Calculated properties

ωB97M-V/C-PCM//B3LYP-D4 run on the aqueous cleavage of the Si-O bond of Si(OSiH3)(OH)2-OSiH3 (a cluster model of SiO2) by HF, 3 further explicit waters, etchant at 1 mol/L, associative path (remark: this method missed its lab check) finished: Gibbs energy change ΔG for forming the prereaction complex from the separated reactants at 25 °C = 25.0 kJ/mol, free energy of activation from the separated reactants to the first transition state at 25 °C (Si–F bond formation with 2 hydrogen transfers) = 63.7 kJ/mol, free energy of intermediate 1 (adduct) at 25 °C with respect to the separated reactants = 49.6 kJ/mol, ΔG(separated reactants → adduct Int2) at 25 °C = 42.0 kJ/mol, G_rel of the 3rd TS (Si-O bond-breaking step, T = 25 °C, zero at isolated reactants) = 43.9 kJ/mol, Gibbs free energy of the product complex relative to the separated reactants at 25 °C = 12.9 kJ/mol
scalar-relativistic ωB97M-V run on an isolated pair of neutral O and Pb atoms, lowest electronic state found, relative to the separate atoms (remark: not checked against measurements) finished: V(r = 0.2 Å) = 10299.1 eV, V(r = 0.25 Å) = 6405.8 eV, V(r = 0.3 Å) = 4145.0 eV, V(r = 0.35 Å) = 2797.9 eV, V(r = 0.4 Å) = 1964.3 eV, V(r = 0.45 Å) = 1418.4 eV
binary-encounter-Bethe (BEB) theory on Hartree-Fock orbitals with an ωB97M-V threshold run on gaseous ReO3(OMe), name: methoxotrioxorhenium (remark: not checked against measurements; Hartree-Fock's electronic state may differ from DFT's) finished: electron-impact TICS at 100 eV = 11.0 Å², electron-impact TICS at 200 eV = 9.60 Å², electron-impact TICS at 500 eV = 6.08 Å², electron-impact TICS at 1000 eV = 3.80 Å²
HSE run on LiNi2Si (Fm-3m, No. 225) (remark: not checked against measurements; this method has a lower state, which isn't used) finished: SF, summed over both spins = 48.2 Å⁻², average Fermi velocity = 8.16 ×10⁵ m/s, g(EF), electronic density of states per atom at the Fermi level = 0.404 states/(eV atom)
r²SCAN run on monoclinic (P21/c) Hf0.5Zr0.5O2 with Zn on 6.25% of the cation sites and compensating vacancies on 3.12% of the O sites, stress-free, one quasi-random Hf15Zr15Zn2O62 cell (remark: not checked against measurements) finished: energy relative to the polar o-phase (Pca2_1) = -50.8 meV per formula unit
r²SCAN+rVV10 run on clean (111) surface of copper, reaction Hf(OtBu)4 → C16H35HfO4* + H* (by C-H scission; Hf(OtBu)4 = tetrakis(tert-butoxo)hafnium) at a full inhibitor layer of acetylacetone (enol) (bound by Hacac → C5H7O2* + ½ H2; 2.7 per nm²), less one molecule per cell,, 1.48 nm² surface unit cell (remark: not checked against measurements; the inhibitors move aside, over an unknown barrier) finished: ETS − E(separated reactants) = 0.46 eV, activation barrier relative to the adsorbed state = 1.51 eV, shift of the transition-state energy by the inhibitor, inhibited less uninhibited surface, each at its best site = 0.80 eV, final-state energy with products adsorbed, relative to reactants at infinite separation = -0.30 eV
LDA run on antiparallel bilayer PtS2 sliding from AbC AcB to AbC BaC stacking, biaxial strain of -2%, stacking sequence read from the bottom up, capital letters denote anions (remark: the same calculation in r2SCAN+rVV10 missed its lab check) finished: Frenkel–Kontorova soliton width for a shear wall = 2.69 nm
rev-vdW-DF2//r²SCAN+rVV10 run on hydroxylated ZrO2(-111) in the monoclinic phase, with 4.5 bridging OH/nm², reaction MoCl5 → MoCl4* + Cl*, 1.33 nm² surface unit cell (remark: r2SCAN+rVV10 missed its lab check on barriers; an unconfirmed saddle; other bonds change too; the saddle may be that of another motion) finished: ETS − E(separated reactants) = -2.48 eV
RPBE//rev-vdW-DF2 run on elementary step SiBr3CH3* + * → SiBr2CH3* + Br* on Mo(110) (remark: not checked against measurements) finished: ΔEr (each adsorbed species calculated separately) = -1.09 eV
r²SCAN+rVV10 run on one Y adatom on free-standing monolayer 1H-MoS2 with a 21.8° pentagon/heptagon tilt grain boundary (Mo-Mo bonded), at the saddle point for penetration through the sheet finished: energy cost of deforming the sheet = 3.64 eV
RPBE//rev-vdW-DF2 run on the reaction Mo(OH)* + H* → Mo* + H2O* on Si-terminated hexagonal MoSi2(10-11) (remark: this method puts whole depositions too far uphill) finished: ΔEr (each adsorbed species calculated separately) = 1.58 eV
PBEsol on HSE06 geometries run on diamond cubic silicon (Fd-3m, No. 227), N–Au complex (N_Si–Au_Si), charge -1, spin 1/2, about Cs symmetry, nucleus: Si with 4 Si at 2.35 to 2.37 Å, 3.78 Å from the atom with the most spin, mean of 2 alike (remark: the isotropic part lacks core polarization) finished: ²⁹Si isotropic hyperfine coupling constant = -20.4 MHz, axial component b of the ²⁹Si hyperfine tensor (A∥ = a + 2b) = -3.39 MHz
r²SCAN+rVV10 run on α-AlF3(01-12) with one extra AlF3 formula unit, ligand transfer F* + Si(CH3)4 → CH3* + SiF(CH3)3, which hands CH3 to the added Al atom (originally bonded to 5 F), surface unit cell of 1.92 nm² finished: zero-point energy contribution to the activation energy from the adsorbed state = -0.05 eV, ΔZPE of the transition state relative to the separated reactants = -0.05 eV, zero-point energy change upon adsorption prior to reaction = 0 eV
r²SCAN+rVV10 on rev-vdW-DF2 geometries run on single Au atom on freestanding pristine monolayer TaS2 in the 1H phase (remark: not checked against measurements; noisy, as this method makes the sheet falsely magnetic) finished: Eb for penetration through the sheet, from the landing site = 3.53 eV
r²SCAN run on tetragonal strontium titanate, Zn substituting for Ti (Zn_Ti), q = -2 (remark: such values missed their lab check, which had only other elements) finished: ΔEB(Sr 3d) relative to the perfect crystal (initial state, mean of 4 atoms 3.3 Å from the defect centre) = 0.07 eV, ΔEB(Sr 3d) relative to the perfect crystal (initial state, mean of 4 atoms 3.4 Å from the defect centre) = 0.07 eV, ΔEB(Ti 2p) relative to the perfect crystal (initial state, mean of 6 atoms 3.9 Å from the defect centre) = -0.29 eV
RPBE//rev-vdW-DF2 run on the reaction AlH(CH3)2* + RhCl(CO)2* → AlH(CH3)2Cl* + Rh(CO)2* on Al/Rh-terminated RhAl(110) (remark: a bond is so stretched that an adsorbate may be little more than its pieces; the barrier may be far too high, as the path may not begin at the reactant's lowest pose) finished: activation barrier from reactants adsorbed at infinite separation = 0.37 eV
ωB97M-V/C-PCM//B3LYP-D4 run on aqueous cleavage of the Ga-O bond of Ga(OH)2(H2O)-OSn(OH)3 (a cluster model of an oxide of In, Ga, Zn or Sn, such as IGZO or ITO) by OH⁻, 3 additional explicit water molecules, 1 M etchant, hydrolysis (remark: this method missed its lab check; the metal has fewer neighbors than in many solids, so may react far more easily than its film; the metal may hold too few waters; ωB97M-V's barriers on metals are below measured ones; forms with a further bridge, which can be much lower, were left out) finished: ΔG‡(25 °C, largest rise from reactants or any earlier minimum) = 29.9 kJ/mol, log₁₀(k_TST/s⁻¹) per bond (25 °C, [etchant] = 1 M) = 7.6
HSE run on V_O in a-In-Ga-Zn-O (In:Ga:Zn = 4:2:3), number of atoms: 168, sample index: 4, Fermi level: CBM, reference: ½O2 (remark: a learned potential made the glass; not checked against measurements) finished: E_f + Em (lowest formation energy, long-range migration barrier), q = +2 = 3.20 eV
ωB97M-V//ωB97X-D3(BJ) run on gaseous NbF3(NCO), name: trifluoro(isocyanato)niobium (remark: not checked against measurements; a ground state's spin is unsure; spin-contaminated) finished: EA (adiabatic) = 1.81 eV
HSE06 on r²SCAN geometries run on interstitial Mo in amorphous TiO2, in charge state +6, mean value across supercells (remark: not checked against measurements; a learned potential made the glass; a saddle is unconfirmed; a lower path may be missing) finished: Em (10 Å, from lowest-energy site) = 6.12 eV
HSE run on calcium fluoride (Fm-3m, No. 225), migration of the Li interstitial, path: the lowest for long-range travel, charge +1 (remark: not checked against measurements) finished: minimum eigenvalue of ΔPij = Pij(saddle) − ⟨Pij(ground state)⟩, averaged over orientations, P being the elastic dipole tensor (positive for expansion) = 0.6 eV, second-largest eigenvalue of the migration dipole tensor P_sad − ⟨Pgs⟩, ground state averaged over its orientations, positive sign for dilation = 2.9 eV, highest principal value of the activation elastic dipole tensor (saddle point minus orientation-averaged ground state, positive for expansion) = 9.2 eV
PBEsol (partly with r²SCAN force constants) + T-matrix and Boltzmann transport run on MgO (Fm-3m), Li on Mg's site, charge -1, no free-carrier scattering, 1e20 defects/cm³ (remark: the same calculation in r2SCAN missed its lab check on dopants that give free carriers; the defect's scattering is probably a little low) finished: mean inverse phonon lifetime at 2 THz from defect-induced force-constant changes alone = 0.11 ns⁻¹, mean inverse phonon lifetime at 3 THz from defect-induced force-constant changes alone = 0.94 ns⁻¹, mean inverse phonon lifetime at 4 THz from defect-induced force-constant changes alone = 12 ns⁻¹, mean inverse phonon lifetime at 6 THz from defect-induced force-constant changes alone = 53 ns⁻¹, mean inverse phonon lifetime at 8 THz from defect-induced force-constant changes alone = 49 ns⁻¹, mean inverse phonon lifetime at 12 THz from defect-induced force-constant changes alone = 94 ns⁻¹
r²SCAN-D4//ωB97X-D3(BJ) run on gas-phase dissociative electron attachment e⁻ + n-C3F7OCH3 → CH3OCF2CFCF3 + F⁻, parent molecule: heptafluoropropyl methyl ether (remark: not checked against measurements) finished: reaction threshold energy from thermochemistry at 0 K = 1.55 eV
GGA-PBEsol run on a-SiO2 terminated by OH at an areal density of 4.1 nm⁻², band of the O-H stretch of hydrogen-bonded OH bonded to Si (the higher in wavenumber of 2 such; one mode per cell) at the reacting site after the step O-H* + O-Hf(C5H5)(NMe2)2* → (O)2Hf(C5H5)(NMe2)* + HNMe2 (earlier: HfCp(NMe2)3 binds at O-H and loses NMe2 as HNMe2), 1.5 nm² supercell (remark: one small patch, and a learned potential made the glass; the product may have lower forms) finished: avg. bond length (stretching bonds) = 1.004 Å
RPBE//r²SCAN+rVV10 run on unpassivated Ge(111)-2×2 surface with germanium adatoms, neutral C atom on Ge's site, surface cell area 1.66 nm² (remark: r2SCAN+rVV10 missed its lab check) finished: segregation energy from the sixth atomic layer to an adatom's place (negative if favourable) = 1.37 eV, segregation energy from the sixth atomic layer to the top atomic layer (a site that bears an adatom) (negative if favourable) = 0.41 eV, segregation energy from the sixth atomic layer to the top atomic layer (a threefold site) (negative if favourable) = -0.11 eV, segregation energy from the 6th to the 2nd atomic layer, negative if favorable = -0.24 eV, E_seg (layer 6 → layer 3), negative if favorable = -0.18 eV
r²SCAN+rVV10 run on isolated slab with 5 metal-atom layers built from bulk Fm-3m HfO2 in the (110) orientation, bare slab, symmetry preserved (remark: not checked against measurements; keeps its phase only while its symmetry is held) finished: in-plane surface stress τ in the direction of the 5.04 Å cell vector (positive in tension) = -1.99 N/m, surface stress perpendicular to the 5.04 Å cell edge (tensile positive) = 6.73 N/m, absolute value of the shear surface stress τxy with x parallel to the 5.04 Å lattice vector = 0.02 N/m
r²SCAN-D4//ωB97X-D3(BJ) run on the product complex of the gas-phase ligand exchange NbCl5 + Al(CH3)3 → Nb(CH3)Cl4 + Al(CH3)2Cl, singlet (remark: not checked against measurements) finished: relative enthalpy at 298 K (vs. separated reactants) = -109.1 kJ/mol
HISS run on oxygen interstitial defect in amorphous In-Ga-Zn oxide of metal composition In:Ga:Zn = 3:1:2, at a site where it rests at charge 0 as a peroxide ion, with O bonded to Zn at 2.02 Å, and O bonded to Zn at 1.93 Å, Ga at 1.98 Å, In at 2.39 Å (remark: a learned potential made the glass; not checked against measurements, and a related check on crystals missed; a single hole may be bound too weakly; one site in one model) finished: effective two-electron correlation energy (U_eff) = -0.51 eV
transition-state theory on PBE0-D3(BJ) run on the gas-phase reaction InMe2(OiPr) + H2O → InMe2(OH) + iPrOH (remark: not checked against measurements; the saddle lies below the separated products; the reactants first form a complex; the barrier from the reactants' complex may be much higher) finished: log10 of the pseudo-first-order rate constant in s⁻¹ at 100 Pa of co-reactant and 400 °C = 6.3
r²SCAN run on amorphous In-Ga-Zn oxide (In:Ga:Zn = 1:3:2), Ga atom (bonded to 5 O; 3.18 Å from the defect) at an O vacancy holding one H (charge -1; as H on metal; the missing O was bonded to 1 Ga and 3 Zn; nearest metals Ga at 1.6 Å, Zn at 1.6 Å, Ga at 2.0 Å, Ga at 3.2 Å and Ga at 3.3 Å) (remark: not checked against measurements; a learned potential made the glass; it may ionize in a larger cell; metals trap two of the electrons, and in HSE06 such forms are almost never as stable as charge +1; without the cell's charged background, about 0.2 eV higher per unit of positive charge; with the core hole its sign may differ) finished: initial-state Ga 1s binding energy relative to the average for gallium in the defect-free film = -0.17 eV, Ga 1s BE shift (initial state only, same atom, defective minus pristine) = -0.14 eV
r²SCAN-D4//ωB97X-D3(BJ) run on gas-phase dissociative ionization e⁻ + AuMe(CO) → Au(CO)⁺ + CH3 + 2 e⁻ (remark: not checked against measurements) finished: reaction threshold energy from thermochemistry at 0 K = 11.20 eV
HSE06 on r²SCAN geometries run on In-Ga-Zn oxide (amorphous, 2:1:1 metal atomic ratio), O atom (neighbours Zn at 1.96 Å (which has 4 O), Zn at 1.98 Å (4 O), In at 2.25 Å (5 O), In at 2.29 Å (6 O); 2.46 Å from the defect) at interstitial H (charge -1; as H on metal; nearest metals Zn at 1.6 Å, In at 2.1 Å, Ga at 2.7 Å, Zn at 2.8 Å and In at 3.2 Å) (remark: such values missed their lab check; a learned potential made the glass; usually not the lowest form at this charge) finished: ¹⁷O C_Q = 4.68 MHz, quadrupolar asymmetry parameter ηQ = 0.77